## Mg2TeS (space group Cm)
hybrid DFT (HSE06) results
remark: doubtful: it includes the strain energy of another functional's geometry
MgTe–MgS mixing energy (F-43m endmembers as reference): 35.49 meV/atom